Computed values

[HISS] monoclinic HfO2 in P21/c, interstitial Rh, net spin 0 μB at charge +1 and 1 μB at charge 0 (remark: one charge is never the lowest (negative U); a lower electronic state was found; such values missed their lab check): vertical photoionization energy (electron release from charge 0) = 3.13 eV